In experiments on unstrained Fe0.25Ni0.75 (Pm-3m), the saturation moment per atom is 1.22 μB (single crystal, 300 K, atomically ordered, volume magnetization).
Task: estimate the DFT (PBEsol) result for tetragonal Ni$_{3}$Fe in I4/mmm (biaxially strained by +2.4% in the (001) plane, cell otherwise fixed).
Answer: net magnetization 1.14 μB per atom

Task: estimate the DFT (PBEsol) result for HfMn3Fe3SiGe5 in P2 (+1.6% biaxial strain in the (100) plane).
Answer: DOS within ~0.4 eV of E$_{F}$ 0.680 states/eV per atom, spin polarization around the Fermi energy -22.86 %, largest on-site spin moment 1.879 μB, strain energy 7.693 meV/atom and average in-plane stress (tensile positive) 5.716 GPa